We ran GLLB-SC on Bi3SbS3Te3 (space group #6) and found that its theoretical lowest direct band-gap energy E_dir is 0.912 eV.

When HfH2Se2 (space group C2/m) is calculated with DSH, the theoretical lowest direct band-gap energy E_dir is 2.472 eV.

We ran HSE06 on hexagonal diamond Si and found that its theoretical lowest direct band-gap energy E_dir is 1.736 eV. Experimentally, Si (phase not stated) has a smallest direct gap of 3.4 eV (4.2 K, at Γ point).

When GeSi13 (space group #8) (+0.8% strain applied along the [010] axis) is calculated with GFN1-xTB (tight binding), the theoretical lowest direct band-gap energy E_dir is 0.597 eV.